rev-vdW-DF2 gives the reaction BH2Cl* → BHCl* + H* on Mo(111) (remark: the barrier may be far too high, as the path may not begin at the reactant's lowest pose; a reactant or product has no intact minimum; further bonds break past the saddle) a d(B–H) at the transition state for the bond being cleaved of 1.70 Å, a rigid-slab imaginary frequency at the first-order saddle point, given as a positive number of 707 1/cm, a net Bader charge of the adsorbate at the transition state of -0.91 e and a zero-point energy contribution to the forward activation barrier of -0.09 eV.